1. AgPt2F11 (space group No. 140): r2SCAN atomic volume 15 Å³/atom
2. ScZrNi4Al2 (space group No. 187): r2SCAN atomic volume 14 Å³/atom
3. Cs4Mn2PdF12 (space group No. 141): r2SCAN+U average electron effective mass 2.00 m_e
4. C6H6NO8PrS (space group No. 2): r2SCAN+rVV10 C45 -5.3 GPa, C46 -0.8 GPa, C56 -0.3 GPa
5. Na10SrSi12 (space group No. 217): r2SCAN shifted to the HSE06 gap static index of refraction (electronic only) 3.37, ε_inf 11.3, optical constant n at 589 nm 4.17, threshold energy for direct absorption of 1 per micrometer 1.52 eV, calculated excess of the optical onset over the energy gap 0.16 eV, threshold energy for direct absorption of 10 per micrometer 1.80 eV
6. MgInBi2 (space group P4/mmm): r2SCAN+rVV10 electron occupation of the 5s subshell per indium atom 1.6, indium 5s band centre (filled states only, Fermi level at zero) -4.32 eV, electron occupation of the 5p subshell per indium atom 1.4, electron occupation of the 6s subshell per bismuth atom 1.9, bismuth 6s band centre (filled states only, Fermi level at zero) -11.01 eV, electron occupation of the 6p subshell per bismuth atom 3.6
7. Rb2GeBr2Cl4 (space group No. 139): r2SCAN+rVV10 NN Ge–Cl separation 2.32 Å, NN Ge–Br separation 2.47 Å, NN Rb–Cl separation 3.54 Å
8. Mg2FeTeO6 (space group No. 1): r2SCAN+U bulk modulus 154 GPa
9. Ba2Mg3Pd2 (space group C2/m): r2SCAN plasma frequency ωp 3.23 eV, root mean square (RMS) electron velocity on the Fermi surface 4.58 ×10⁵ m/s, product of electrical resistivity ρ and carrier mean free path λ 23.4 ×10⁻¹⁶ Ω m², lowest Drude plasma frequency 2.80 eV, largest intraband plasma frequency 3.60 eV, product of resistivity and electron mean free path along the most favourable axis 21.0 ×10⁻¹⁶ Ω m²
10. C11H13N5O6 (space group P-1): HSE06 calculated band gap 3.2 eV
11. Y2Co3Si5 (space group No. 15): r2SCAN Y 4d contribution to N(EF) in states per eV per Y atom 0.32, Co 3d contribution to N(EF) in states per eV per Co atom 0.54, Si 3p contribution to N(EF) in states per eV per Si atom 0.15
12. linnaeite (Co3S4): HSE06 calculated band gap 1.6 eV
13. RbCaCrO4 (space group No. 11): r2SCAN+U shifted to the HSE06 gap static index of refraction (electronic only) 1.78, ε_inf 3.17, optical constant n at 589 nm 1.83, optical anisotropy Δn in the long-wavelength limit 0.063, optical birefringence at 589 nm 0.054, threshold energy for direct absorption of 1 per micrometer 2.49 eV
14. K6Po2O (space group No. 164): r2SCAN+rVV10 ⟨V_Bader⟩(K) 23.7 Å3, ⟨V_Bader⟩(Po) 67.4 Å3, ⟨V_Bader⟩(O) 22.2 Å3
15. BaTi6O12 (space group No. 2): r2SCAN+U effective density of states in the valence band at 300 K 4.8e+20 cm⁻³, energy separation to the next valence band of the same spin 0.00 eV, magnitude of the VBM offset between spin channels 2.79 eV
16. CoRh2IrO8 (space group P2/m): r2SCAN+U (remark: metallic, and in good metals electrons carry most of the heat) Pugh's ratio B/G 2.29, P-wave velocity VP 6.97 km/s, transverse sound velocity 3.66 km/s, average speed of sound 4.09 km/s, characteristic Debye temperature Θ 565 K, κL,min 1.7 W/m-K